formula & symmetry & system & theory & remark & result \\
\hline
Sr2TiSnO6 & P4/mmm & +2.25% shear strain between [110] and [001] & GGA-PBEsol & - & energy relative to the unstrained structure 2.012 meV per atom; stress in shear 2.250 GPa \\
Cd$_{6}$TeS$_{3}$Se$_{2}$ & Cm & (001) biaxial strain, ε = +1% & r²SCAN & - & energy relative to the unstrained structure 1.097 meV per atom; mean in-plane stress σ$_{∥}$ (positive = tensile) 0.627 GPa \\
calcio-olivine (Ca$_{2}$SiO$_{4}$) & - & (001) biaxial strain, ε = -1.5% & rigid-ion Morse (force field) & - & energy relative to the unstrained structure 2.710 meV per atom; mean in-plane stress σ$_{∥}$ (positive = tensile) -2.130 GPa \\
Ba$_{2}$Pd$_{4}$PAs$_{3}$ & P4mm & (110) biaxial strain, ε = +2% & PET-OMat-S (machine-learned potential) & - & energy relative to the unstrained structure 4.531 meV per atom; mean in-plane stress σ$_{∥}$ (positive = tensile) 1.534 GPa \\
TaNb$_{7}$C$_{4}$N$_{4}$ & C2 & (001) biaxial strain, ε = +0.8% & MACE-MPA-0 (machine-learned potential) & - & energy relative to the unstrained structure 1.611 meV per atom; mean in-plane stress σ$_{∥}$ (positive = tensile) 2.798 GPa \\
fcc Cu & - & (001) biaxial strain, ε = +1% & PET-OMAD-S (machine-learned potential) & - & energy relative to the unstrained structure 0.820 meV per atom; mean in-plane stress σ$_{∥}$ (positive = tensile) 1.101 GPa \\
ordered Mg$_{0.5}$Zn$_{0.5}$O & P3m1 & (10$\bar{1}$0) biaxial strain, ε = -2% & CHGNet 0.3.0 (machine-learned potential) & - & energy relative to the unstrained structure 6.861 meV per atom; mean in-plane stress σ$_{∥}$ (positive = tensile) -5.673 GPa \\
VSe$_{2}$ & - & 2D sheet, biaxially strained in plane by +2.4% & SevenNet-0 (machine-learned potential) & not the ground state & energy relative to the unstrained structure 4.965 meV per atom; average in-plane stress (tensile positive) 0.999 N/m \\
Ge2TeSe & R3m & -3% biaxial strain in the (0001) plane, other dimensions held & GGA-PBEsol & - & energy relative to the unstrained structure 20.30 meV per atom; mean in-plane stress σ$_{∥}$ (positive = tensile) -4.648 GPa \\
Ti$_{2}$NF$_{2}$Cl & Pmmm & uniaxial strain ∥ [010]: -2% & PET-OMAD-S (machine-learned potential) & - & energy relative to the unstrained structure 5.679 meV per atom; uniaxial stress (tension positive) -6.757 GPa \\
MgZnSn$_{4}$O$_{10}$ & Amm2 & (001) biaxial strain, ε = +2% & PET-OMat-S (machine-learned potential) & - & energy relative to the unstrained structure 7.683 meV per atom; mean in-plane stress σ$_{∥}$ (positive = tensile) 4.433 GPa \\
Li$_{3}$Al$_{2}$Bi$_{2}$ & C2/m & (100) biaxial strain, ε = -0.8% & GGA-PBEsol & doubtful & energy relative to the unstrained structure 0.471 meV per atom \\
ordered In$_{0.6}$Al$_{0.4}$As & Cm & (100) biaxial strain, ε = +1.5% & MACE-MPA-0+D3(BJ) (machine-learned potential) & - & energy relative to the unstrained structure 3.794 meV per atom; mean in-plane stress σ$_{∥}$ (positive = tensile) 1.541 GPa \\
W$_{2}$MoSi$_{6}$ & C222 & (001) biaxial strain, ε = +0.5% & r²SCAN & - & energy relative to the unstrained structure 0.917 meV per atom; mean in-plane stress σ$_{∥}$ (positive = tensile) 2.176 GPa \\
HfPtS2Se2 & Pm & -3% uniaxial strain along [010] & r2SCAN+rVV10 & - & energy relative to the unstrained structure 9.233 meV per atom; uniaxial stress (tension positive) -4.472 GPa \\
YLuCl6 & C2 & +1% uniaxial strain along [100], other dimensions held & PBE+D3(BJ) & - & energy relative to the unstrained structure 0.267 meV per atom; uniaxial stress (tension positive) 0.289 GPa \\
ordered Ge$_{0.375}$Si$_{0.625}$ & P3m1 & -1.5% biaxial strain in (0001), no Poisson relaxation & PET-MAD-S 1.6 (machine-learned potential) & - & energy relative to the unstrained structure 6.476 meV per atom; mean in-plane stress σ$_{∥}$ (positive = tensile) -3.385 GPa \\
LaBiAl$_{2}$O$_{6}$ & R32 & (0001) biaxial strain, ε = -0.75% & CHGNet 0.3.0+D3(BJ) (machine-learned potential) & - & energy relative to the unstrained structure 1.191 meV per atom; mean in-plane stress σ$_{∥}$ (positive = tensile) -2.160 GPa \\
Li$_{2}$N$_{2}$S$_{3}$O$_{3}$ & C2 & +2% axial strain along [100] at fixed cross-section & PBE+D3 & - & energy relative to the unstrained structure 1.028 meV per atom; uniaxial stress (tension positive) 1.169 GPa \\
ordered Al$_{0.75}$Sc$_{0.25}$N & P$\bar{4}$3m & uniaxial strain ∥ [110]: +0.8% & GGA-PBE & - & energy relative to the unstrained structure 0.488 meV per atom; uniaxial stress (tension positive) 1.727 GPa \\
ordered Sn$_{0.25}$Ge$_{0.75}$Se & - & 2D sheet, biaxially strained in plane by +0.8% & SevenNet-l3i5 (machine-learned potential) & - & energy relative to the unstrained structure 0.688 meV per atom; average in-plane stress (tensile positive) 0.306 N/m \\
Pb$_{2}$ZrTiO$_{6}$ & Amm2 & +2% axial strain along [010] at fixed cross-section & GGA-PBE & - & energy relative to the unstrained structure 3.142 meV per atom; uniaxial stress (tension positive) 3.801 GPa \\
ordered Ge$_{0.75}$Si$_{0.25}$ & P3m1 & +1.8% shear deformation between [1$\bar{1}$00] and [0001] & GFN1-xTB (tight binding) & - & energy relative to the unstrained structure 0.685 meV per atom; stress in shear 0.502 GPa \\
Na$_{2}$HCl & R$\bar{3}$m & (0001) biaxial strain, ε = -0.8% & GGA-PBEsol & - & energy relative to the unstrained structure 0.422 meV per atom; mean in-plane stress σ$_{∥}$ (positive = tensile) -0.406 GPa \\